Computed values

Ag2LiCl2Br in P3m1, trigonal, (11-20) facet, 5.8 Å slab by DFT-PBEsol => E_surf 0.1 J/m²
ordered Ta0.2Nb0.8N in P-6m2, hexagonal, C_{N} (site 1 of 3), 1-in-20 replacement by DFT-r2SCAN => electronic density of states near the Fermi level (within about 0.4 eV) 0.146 states/eV per atom
NbMoSe4 (niobium molybdenum selenide) in P-6m2, hexagonal, Nb_{Mo} (q = 0), cell size N_atoms = 24 by DFT-PBEsol (remark: doubtful) => electronic density of states near the Fermi level (within about 0.4 eV) 0.522 states/eV per atom
θ-tantalum mononitride by LAK => electronic density of states near the Fermi level (within about 0.4 eV) 0.031 states/eV per atom
ordered Al0.5Ga0.5N in Pca2_1, orthorhombic, (100) facet, 8.2 Å slab by DFT-PBE => electron affinity 3.6 eV
Cd2Mn3O8 (cadmium manganese oxide) in P6_3mc, hexagonal, F_{O} (next to 3 Mn), 1-in-16 replacement by DFT-PBE => net μ_spin per cell 19 Bohr magnetons, highest spin magnetic moment among all atomic sites 3.045 Bohr magnetons
intermetallic Ni2AuAg in C2/m, monoclinic, (010) facet, 5.5 Å slab by DFT-PBE => work function Φ 4.5 eV
LaCu2Si2 in I4/mmm, (100) surface, 6.2 Å film by DFT-PBE (remark: doubtful: it includes the strain energy of another functional's geometry) => E_surf 1.4 J/m²
MgBe3O4 (magnesium beryllium oxide) in Cm, monoclinic, (010) facet, 7.1 Å slab by PBEsol+D3(BJ) => computed energy gap 4.3 eV
ordered Hf0.5Ti0.5Te5 in Amm2, orthorhombic, two-dimensional crystal, layer number N = 1 by PBE+D3(BJ) => computed energy gap 0.0 eV
TiSiC2 in P3m1, trigonal, (11-20) facet, 8.1 Å slab by HSEsol => electron affinity 3.0 eV
YLuAsBi in R3m, rhombohedral, (11-20) facet, 4.2 Å slab by PET-OMAD-S (machine-learned potential) => E_surf 0.8 J/m²
intermetallic Nb4W8TaMo in Amm2, orthorhombic by DFT-PBE => ρ_calc 15.04 g/cm³, ⟨d_NN⟩ 2.753 angstrom, cell length a 3.218 angstrom, b lattice parameter 4.544 angstrom, unit cell dimension c 32.00 angstrom, mean Mo–neighbor distance (14 nearest neighbors) 2.987 angstrom
Al4N3P in P3m1, trigonal, (11-20) facet, 8.2 Å slab by DFT-PBEsol => ⟨d_NN⟩ 1.908 angstrom, slab thickness between the outermost nuclei 8.113 angstrom, shortest nearest-neighbor distance 1.775 angstrom
ordered Cs0.25K0.75NaSe in P-43m, cubic by DFT-HSE06 => computed energy gap 2.7 eV
PdTeSe in P3m1, trigonal, (11-20) facet, 5.9 Å slab by DFT-PBE => E_surf 0.5 J/m²